formula; symmetry; system; functional; remark; result
4H-SiC; P63mc; K on C's site, 4H polytype, hexagonal (h) C site, charge +1, 2 unpaired electrons, no free-carrier scattering, averaged over directions; PBEsol (partly with r²SCAN force constants) + T-matrix and Boltzmann transport; "the same calculation in r2SCAN missed its lab check on dopants that give free carriers; the defect's scattering is probably a little low; leaves out scattering by the defect's spin or reorientation; from a small supercell, whose images affect the defect strongly; sensitive to a small gap between the defect's levels"; "κph (T = 300 K, n_def = 1 × 10¹⁷ cm⁻³) 422 W m⁻¹ K⁻¹; κ_lat(300 K) at a defect concentration of 1×10¹⁸ cm⁻³ 401 W m⁻¹ K⁻¹; κL at room temperature with 1 × 10¹⁹ defects/cm³ 312 W m⁻¹ K⁻¹; lattice thermal conductivity (LTC) with 1 × 10^20 defects/cm^3 at room temperature 142 W m⁻¹ K⁻¹"
cubic BN; -; substitutional chlorine on the nitrogen site, neutral charge state; PBEsol (partly with r²SCAN force constants) + T-matrix and Boltzmann transport; "the same calculation in r2SCAN missed its lab check; from a small supercell, whose images affect the defect strongly"; "κph (T = 300 K, n_def = 1 × 10¹⁷ cm⁻³) 866 W m⁻¹ K⁻¹; κ_lat(300 K) at a defect concentration of 1×10¹⁸ cm⁻³ 840 W m⁻¹ K⁻¹; κL at room temperature with 1 × 10¹⁹ defects/cm³ 684 W m⁻¹ K⁻¹; lattice thermal conductivity (LTC) with 1 × 10^20 defects/cm^3 at room temperature 360 W m⁻¹ K⁻¹; phonon heat conductivity for 1 × 10²¹ defects per cubic centimeter at room temperature 145 W m⁻¹ K⁻¹"
zinc-blende GeSi; #216; substitutional cobalt on the silicon site, ordered host, defect in charge state 0, spin 2S = 1; r²SCAN + T-matrix and Boltzmann transport; "this method missed its lab check; leaves out scattering by the defect's spin or reorientation; rough, as it's largely extrapolated to long waves; rough, as its electronic state depends on the k-points; the real, disordered material conducts heat much less well"; phonon heat conductivity for 1 × 10²¹ defects per cubic centimeter at room temperature 9.12 W m⁻¹ K⁻¹
cubic diamond (C); -; argon interstitial defect, 1 × 10²⁰ neutral defects per cubic centimeter; HSE06 (partly with r²SCAN force constants) + T-matrix and Boltzmann transport; "the same calculation in r2SCAN missed its lab check; from a small supercell, whose images affect the defect strongly"; "LTC at room temperature with a 20 nm boundary MFP 60.9 W m⁻¹ K⁻¹; LTC at room temperature with a 100 nm boundary MFP 156 W m⁻¹ K⁻¹; LTC at room temperature with a 1000 nm boundary MFP 299 W m⁻¹ K⁻¹"